[r2SCAN meta-GGA] melt-quenched amorphous (SiO2)0.687(MgO)0.287(Al2O3)0.026 (remark: a learned potential made the glass): static dielectric constant = 5.66
[r2SCAN+rVV10] amorphous In32Sn28Zn20Zr20 oxide (remark: a learned potential made the glass): mass density (ρ) = 6.308 g/cm3, E-modulus = 119 GPa, average cation coordination number = 5.69, mean bond length = 2.108 Å, ΔE_f = -2.15 eV per atom
[r2SCAN with HSE06's shift] melt-quenched amorphous (In2O3)0.274(SnO2)0.395(MgO)0.331 (remark: a learned potential made the glass): RI at 633 nm = 2.025
[HSE06 hybrid DFT] amorphous Al50Si25Ta25 oxide (remark: a learned potential made the glass): computed gap with tail states = 4.99 eV
[r2SCAN with HSE06's shift] melt-quenched amorphous Si66C5N29 (at.%, mass density 2.578 g cm⁻³) (remark: a learned potential made the glass; this method failed a lab check: refractive index): RI at 633 nm = 3.387
[r2SCAN meta-GGA] melt-quenched amorphous Si56N39O5 (mass density 2.488 g cm⁻³) (remark: a learned potential made the glass): static dielectric constant = 10.5
[r2SCAN meta-GGA] melt-quenched amorphous (ZnO)0.535(GeO2)0.278(In2O3)0.07(SnO2)0.118 (remark: a learned potential made the glass): static dielectric constant = 12.2
[HSE06 hybrid DFT] amorphous Ge21S61.6Te17.4 (remark: a learned potential made the glass): computed gap without tail states = 2.44 eV
[r2SCAN+rVV10] melt-quenched amorphous (HfO2)0.795(Sc2O3)0.205 (remark: a learned potential made the glass): mass density (ρ) = 7.703 g/cm3, E-modulus = 132 GPa, average cation coordination number = 6.13, mean bond length = 2.101 Å, ΔE_f = -3.75 eV per atom
[r2SCAN with HSE06's shift] melt-quenched amorphous Ge15Sb10Te24Se51 (remark: a learned potential made the glass; this method failed a lab check: Tauc gap, between like materials): computed band gap energy by the Tauc method = 1.06 eV
[r2SCAN+rVV10] melt-quenched amorphous (ZrO2)0.85(TiO2)0.15 (remark: a learned potential made the glass): mass density (ρ) = 5.314 g/cm3, E-modulus = 143 GPa, average cation coordination number = 6.51, mean bond length = 2.108 Å, ΔE_f = -3.61 eV per atom
[r2SCAN with HSE06's shift] melt-quenched amorphous Ge44As25S31 (remark: a learned potential made the glass; this method failed a lab check: Tauc gap, between like materials): computed band gap energy by the Tauc method = 0.606 eV